Calculated properties

Formula, Space group, Theory, Remark, Formation energy referenced to the P4/nmm phases of ZrSiS and HfSiS [meV atom⁻¹]
HfZrSi2S2, Imma, PW91, doubtful: it includes the strain energy of another functional's geometry, -0.201